an O vacancy with added H near the interface of amorphous SiO2 on amorphous InGaZnO4 (model 2) (0.4 Å into the amorphous SiO2 from interface 1) was studied in DFT-HSE06 (remark: one site in one model; this method missed its lab check), where its isotropic In-115 hyperfine coupling of the atom with the most spin (charge state 0) equals 8678.3 MHz.

V_O defect in the interface region of a-HfO2 on a-In3GaZn2O8 (distance to interface 2 = 5.5 Å, in a-In3GaZn2O8, nearest neighbors 1 × Ga, 1 × In, 1 × Zn) was studied in DFT-HSE06 (remark: one site in one model; this method missed its lab check), where its isotropic In-115 hyperfine coupling of the atom with the most spin (charge state +1) equals 2553.8 MHz.

Within DFT-HSE06, O-deficient site (V_O) with added H close to the a-HfO2/a-InGaZnO4 interface (depth in a-InGaZnO4 = 1.0 Å, relative to interface 1) (remark: one site in one model; the passivant doesn't stay bonded at the defect; this method missed its lab check) is found to have an isotropic In-115 hyperfine coupling of the atom with the most spin (charge state +2) of 4847.9 MHz.

V_O defect in the interface region of a-Al2O3 on a-In3GaZn2O8 (at a depth of 2.6 Å in amorphous In3GaZn2O8 from interface 1, with 3 In and 1 Zn nearest neighbors) was studied in DFT-HSE06 (remark: one site in one model; this method missed its lab check), where its isotropic In-115 hyperfine coupling of the atom with the most spin (charge state +1) equals 5044.4 MHz.

Within DFT-HSE06, an O vacancy with added 2 H near the interface of amorphous HfO2 on amorphous InGaZn4O7 (0.9 Å into the amorphous InGaZn4O7 from interface 2) (remark: one site in one model; this method missed its lab check) is found to have an isotropic In-115 hyperfine coupling of the atom with the most spin (charge state +1) of 3305.3 MHz.

an O vacancy near the interface of Al2O3 on cation-terminated In0.5Ga0.5As(001) (0.8 Å into the amorphous Al2O3 from interface 2, the lower cation-terminated (001) face of In0.5Ga0.5As against Al2O3, at a site bonded to 1 Al + 1 Ga + 1 In) was studied in DFT-HSE06 (remark: one site in one model; this method missed its lab check), where its isotropic In-115 hyperfine coupling of the atom with the most spin (charge state +1) equals 2478.4 MHz.

Within DFT-HSE06, defect complex V_O + 2 H near the heterointerface of an amorphous Al2O3 film on amorphous InGaZn4O7 (depth in a-Al2O3 = 0.4 Å, relative to interface 2) (remark: one site in one model; this method missed its lab check) is found to have an isotropic In-115 hyperfine coupling of the atom with the most spin (charge state +1) of 9275.2 MHz.